Computed values

Crystal, Case, Theory, Remark, Reaction energy of the ligand's uptake [eV]
"a-HfO2 surface, F surface density 6.7 nm⁻²", "reaction HfH* + F* + H2(g) → HfH2* + HF(g) at a top Hf atom (originally bonded to 5 F and 1 O), 1.19 nm^2 surface supercell", RPBE//r²SCAN+rVV10, "not checked against measurements; one patch of a glass that a learned potential made; the surface is metastable, as it has a lower form", 1.75
"alpha-AlF3 (01-12), 5-fold coordinated site", "reaction Al(CH3)2* + F* + Al(CH3)3(g) → Al(CH3)3* + AlF(CH3)2(g) at a top Al atom (originally bonded to 5 F), 1.92 nm^2 surface supercell", RPBE//r²SCAN+rVV10, not checked against measurements; a state may be metastable; includes a rearrangement of the surface, 0.51
"fluorinated α-Al2O3(0001), with 15.3 F per nm²", "reaction AlH2* + F* + SiH4(g) → AlH3* + SiH3F(g) at a top Al atom (originally bonded to 3 O and 3 F), 1.37 nm² cell", HSE06-D3(BJ)//r²SCAN+rVV10, not checked against measurements, 0.93